According to MS-PBEl, HfNb2Cu [P4/mmm] has a DOS within ~0.2 eV of E_F of 0.881 states/eV per atom. According to PBEsol, MoAu3Te4 [P-43m] (in the MoCu3Te4 lattice) has a DOS within ~0.2 eV of E_F of 0.446 states/eV per atom, a spin polarization around the Fermi energy of 53.00 % and a highest spin magnetic moment among all atomic sites of 0.801 Bohr magnetons. According to r2SCAN, TiTaO4 [I-4m2] has a DOS within ~0.2 eV of E_F of 0.380 states/eV per atom, a spin polarization around the Fermi energy of 82.41 % and a highest spin magnetic moment among all atomic sites of 0.682 Bohr magnetons. At the HSE06 level, CoNi5 [P4/mmm] (+0.5% isotropic strain within the (001) plane) shows a DOS within ~0.2 eV of E_F of 0.428 states/eV per atom, a spin polarization around the Fermi energy of -54.39 % and a highest spin magnetic moment among all atomic sites of 2.144 Bohr magnetons. According to PBEsol, Nb2P3 [C2/m] has a DOS within ~0.2 eV of E_F of 0.439 states/eV per atom. According to LDA, WCo2Zn [P4/mmm] (-1.6% isotropic strain within the (001) plane) has a DOS within ~0.2 eV of E_F of 0.732 states/eV per atom, an average v_F of 3.916 10⁵ m/s, an E_strain of 6.568 meV atom⁻¹ and an average of the two in-plane principal stresses (tension taken as positive) of -5.519 GPa. At the AM05 level, NaCu2AsSe4 [P-42m] (in the AgCu2AsSe4 lattice) shows a DOS within ~0.2 eV of E_F of 0.357 states/eV per atom. At the HSE06 level, MnRhCoSi [F-43m] (-3% biaxial strain in (001), no Poisson relaxation) shows a DOS within ~0.2 eV of E_F of 0.183 states/eV per atom, a spin polarization around the Fermi energy of 84.23 % and a highest spin magnetic moment among all atomic sites of 3.671 Bohr magnetons. At the PBEsol level, NbPt6Sn [P4/mmm] shows a DOS within ~0.2 eV of E_F of 0.657 states/eV per atom, a Hill-averaged shear modulus G_H of 77.08 GPa, a Young's modulus (Voigt–Reuss–Hill average) of 209.2 GPa, a C11 of 348.8 GPa, a C12 of 200.8 GPa and a C13 of 192.3 GPa. At the LDA level, Tl2Sc2As2O [I4/mmm] shows a DOS within ~0.2 eV of E_F of 0.168 states/eV per atom. According to BLYP, PdNi2B [Cmcm] (+0.5% isotropic strain within the (001) plane) has a DOS within ~0.2 eV of E_F of 0.613 states/eV per atom. At the r2SCAN level, RuNiCuAl2 [P3m1] (P = 3 GPa) (remark: doubtful: the average over energy may be far from the value at the Fermi level itself, and can even change the other way) shows a DOS within ~0.2 eV of E_F of 0.394 states/eV per atom. According to PBEsol, PdNiSi2 [P21/m] (P = 6 GPa) has a DOS within ~0.2 eV of E_F of 0.298 states/eV per atom. At the r2SCAN+D3(BJ) level, W2TiS2Se4 [P3m1] (uniaxial strain ε = -1.2% along [11-20]) shows a DOS within ~0.2 eV of E_F of 0.254 states/eV per atom, an E_strain of 1.693 meV atom⁻¹ and a uniaxial stress (tension positive) of -2.156 GPa. At the WC level, Hf5Mn4Cu [P4/mmm] (uniaxial strain ε = +2.4% along [110]) shows a DOS within ~0.2 eV of E_F of 1.046 states/eV per atom, a spin polarization around the Fermi energy of -33.09 % and a highest spin magnetic moment among all atomic sites of 0.833 Bohr magnetons. According to r2SCAN, TiMo5 [Cmmm] has a DOS within ~0.2 eV of E_F of 0.444 states/eV per atom, a Hill-averaged shear modulus G_H of 109.5 GPa, a Young's modulus (Voigt–Reuss–Hill average) of 285.7 GPa, an isotropic Poisson ratio (VRH) of 0.305, an aggregate compressional wave velocity V_P of 6.455 km/s and a transverse acoustic velocity v_T in polycrystalline form of 3.420 km/s. According to PBEsol+SOC, CoPd [Pmma] has a DOS within ~0.2 eV of E_F of 1.097 states/eV per atom, a highest spin magnetic moment among all atomic sites of 1.894 Bohr magnetons and a largest orbital moment magnitude on any atom of 0.088 Bohr magnetons. Experiment gives CoPd (phase not stated) an ordered moment of 2 μB (for Co, neutron diffraction). According to AM05, Au2AgSn4 [R-3m] (P = 1.5 GPa) has a DOS within ~0.2 eV of E_F of 0.402 states/eV per atom. At the PBEsol+D3(BJ) level, Al8Pb [I4/mmm] shows a DOS within ~0.2 eV of E_F of 0.407 states/eV per atom. According to HSE06, MoWCo4Ni2 [Cmmm] has a DOS within ~0.2 eV of E_F of 0.525 states/eV per atom. At the r2SCAN level, Cr2C [Pnnm] shows a DOS within ~0.2 eV of E_F of 0.882 states/eV per atom. According to PBEsol, HfAl4C5 [R-3m] (in the HfTi4C5 lattice) has a DOS within ~0.2 eV of E_F of 0.502 states/eV per atom. According to mBEEF, Ta2CuCo3Ni2 [Cmmm] has a DOS within ~0.2 eV of E_F of 0.351 states/eV per atom. According to LDA, CaAuBi [P4/nmm] has a DOS within ~0.2 eV of E_F of 0.264 states/eV per atom.